Simulation summary

NaFeSe2 (I-42d) / r2SCAN / density: 3.71 g/cm3 / cohesive energy: 3.47 eV atom⁻¹
hexagonal GaInBa (P6₃mc) / r2SCAN / density: 5.85 g/cm3 / formation energy with respect to competing phases: 75 meV atom⁻¹ / cohesive energy: 2.97 eV atom⁻¹ / DOS(E_F): 0.05 per eV per atom
tetragonal NiLaCaO₄ (I4mm) / r2SCAN+rVV10 / density: 5.88 g/cm3 / formation energy with respect to competing phases: 42 meV atom⁻¹ / cohesive energy: 5.97 eV atom⁻¹ / DOS(E_F): 0.12 per eV per atom
tetragonal LuOBr (P4/nmm) / r2SCAN / density: 7.33 g/cm3 / formation energy with respect to competing phases: 20 meV atom⁻¹ / cohesive energy: 5.94 eV atom⁻¹
LiFeF3 (Fddd) / r2SCAN+U / density: 3.38 g/cm3 / formation energy with respect to competing phases: 51 meV atom⁻¹
monoclinic GaCs₆Sb₃ (P2₁/m) / r2SCAN+rVV10 / density: 4.73 g/cm3 / formation energy with respect to competing phases: -58 meV atom⁻¹ / cohesive energy: 2.24 eV atom⁻¹
hexagonal Sn₂KAs₂ (P6₃/mmc) / r2SCAN / density: 4.95 g/cm3 / formation energy with respect to competing phases: 19 meV atom⁻¹ / cohesive energy: 2.97 eV atom⁻¹ / DOS(E_F): 0.33 per eV per atom
monoclinic WGaCl₆ (P2₁/m) / r2SCAN+U+rVV10 / density: 3.49 g/cm3 / formation energy with respect to competing phases: 23 meV atom⁻¹
monoclinic Mg₃Tm (C2/m) / PBE / density: 4.06 g/cm3 / DOS(E_F): 0.67 per eV per atom
rhombohedral InLiCs₂F₆ (R3̄m) / r2SCAN / density: 4.93 g/cm3 / formation energy with respect to competing phases: 11 meV atom⁻¹ / cohesive energy: 4.07 eV atom⁻¹
Cs2Mn3F8 (P-3m1) / r2SCAN+U / density: 3.44 g/cm3
orthorhombic Ni₃TiZr₅ (Fmmm) / r2SCAN / density: 7.09 g/cm3 / formation energy with respect to competing phases: 21 meV atom⁻¹ / cohesive energy: 5.52 eV atom⁻¹ / DOS(E_F): 0.88 per eV per atom
triclinic RhCoF₆ (P1̄) / r2SCAN+U / density: 4.69 g/cm3
CaCO3 (Ama2) / PBE / density: 2.59 g/cm3 / formation energy with respect to competing phases: 46 meV atom⁻¹ / cohesive energy: 6.06 eV atom⁻¹ [experiment: CaCO3 (R-3c): cohesive energy = 2849.3 kJ/mol (298 K, standard enthalpy of atomisation); CaCO3 (calcite, R-3c): density = 2.711 g/cm³ (298 K)]
orthorhombic FeMn₂Nb₃B₃ (Cmcm) / r2SCAN / density: 7.25 g/cm3 / formation energy with respect to competing phases: 28 meV atom⁻¹ / cohesive energy: 5.98 eV atom⁻¹ / DOS(E_F): 0.33 per eV per atom
pyrite-type PdSb₂ / r2SCAN / density: 8.37 g/cm3 / formation energy with respect to competing phases: -41 meV atom⁻¹ / cohesive energy: 3.41 eV atom⁻¹ / DOS(E_F): 0.29 per eV per atom [experiment: density = 8.625 g/cm³ (pyrite, 298 K)]